According to HSEsol, a Nb_V center in SrVO3 (P21/m) (1 in 6) (remark: doubtful) has a calculated maximum gap around the Fermi energy of 1.441 eV.
According to GGA-PBEsol, a Rb atom occupying a K lattice site in tetragonal KTlCl2 (P4/mmm, No. 123) (on 1 of 8 sublattice sites) has a calculated maximum gap around the Fermi energy of 1.921 eV and a calculated highest occupied to lowest unoccupied eigenvalue gap of 1.921 eV.
At the HSE06 hybrid DFT level, a Ta_Nb center in ZrNb3O6 (R-3) (1 in 12) shows a calculated maximum gap around the Fermi energy of 1.930 eV and a calculated highest occupied to lowest unoccupied eigenvalue gap of 1.930 eV.
At the r2SCAN meta-GGA level, Cd substituting for Al in BiAlO3 (P4mm) (1 in 8) (remark: doubtful: the moment doesn't fit the electron count, so bands are partly filled on this k-mesh) shows a calculated maximum gap around the Fermi energy of 2.248 eV and a calculated highest occupied to lowest unoccupied eigenvalue gap of 0.000 eV.
At the HSE06 hybrid DFT level, HgGaAlTe4 (I-4) shows a calculated maximum gap around the Fermi energy of 1.893 eV and a calculated highest occupied to lowest unoccupied eigenvalue gap of 1.893 eV.
At the HSE06 hybrid DFT level, a Ba_Rb center in Rb2LiAlH6 (Fm-3m) (1 in 8) (remark: doubtful: the moment doesn't fit the electron count, so bands are partly filled on this k-mesh) shows a calculated maximum gap around the Fermi energy of 2.981 eV, a calculated highest occupied to lowest unoccupied eigenvalue gap of 0.000 eV, a total magnetic moment per cell of 0.500 μB and a highest spin magnetic moment among all atomic sites of 0.022 μB.
According to HSE06 hybrid DFT, an Ir_Si center in SiO2 (P6322) (1 in 12) (remark: doubtful) has a calculated maximum gap around the Fermi energy of 2.386 eV. Measurements on undoped SiO2 (quartz, P3121) find a band gap of 9.0 eV (approximate).
At the HSE06 hybrid DFT level, Cl substituting for S in Rb4SSe (P4/mmm) (12.5% Cl) shows a calculated maximum gap around the Fermi energy of 2.453 eV and a highest spin magnetic moment among all atomic sites of 0.003 μB.